Within SCAN, orthorhombic Si₂GeO₆ [C222, #21] (remark: doubtful: it includes the strain energy of another functional's geometry) is found to have a mixing enthalpy with respect to P6222 SiO₂ and P6222 GeO₂ of 4.613 meV/atom.